Calculated properties

With PET-OMAD-S (machine-learned potential), we obtain for Ga8Al3 in C2/m (remark: doubtful: it relaxed to a cell whose proportions differ from the given one's by over 8%) a Hill shear modulus of 6.67 GPa, a modulus of elasticity (Hill average) of 19.31 GPa, a VRH Poisson's ratio of 0.447, a v_L (polycrystal) of 3.517 km/s, a polycrystalline shear wave velocity of 1.089 km/s and an elastic Debye temperature θ_D of 143.2 K. With LDA, we obtain for β-RbCO2 a computed maximum gap around the Fermi energy of 2.920 eV and a computed E_gap (HOMO-LUMO) of 2.920 eV. Calculations on the CrMn2Ni(110) surface in P4/mmm (film thickness 8.2 Å) with r2SCAN (remark: doubtful) yield a work function φ of 4.87 eV. With HSE06, we obtain for an Ag dopant on a Hf site in hafnon (HfSiO4) (on 1 of 6 sublattice sites) (remark: doubtful: the moment doesn't fit the electron count, so bands are partly filled on this k-mesh) a computed maximum gap around the Fermi energy of 4.686 eV, a computed E_gap (HOMO-LUMO) of 0.000 eV, a total spin magnetic moment of the cell of 1.5 μ_B and a largest on-site spin moment of 0.213 μ_B. Experiment gives undoped HfSiO4 (amorphous) a band gap of 6.0 eV.